Computed values

TiBrClI (P21/m)
functional: DFT-LDA
remark: doubtful: it includes the strain energy of another functional's geometry
mixing enthalpy with respect to Cmcm TiBr2I and Cmcm TiCl2I: -3.137 meV per atom